First-principles data

RPBE//rev-vdW-DF2 run on H elimination from adsorbed cyclo[CH(CH2CH3)CH2CH2CH2CH2] to adsorbed cyclo[C(CH2CH3)CH2CH2CH2CH2] plus adsorbed H on the Al-terminated Ni2Al3(10-11) surface (remark: not checked against measurements) finished: reaction energy with each species adsorbed separately = 0.03 eV